First-principles data

* hexagonal HfNTiZn (20-21) (P63mc, no. 186): r2SCAN surface energy 1.82 J/m²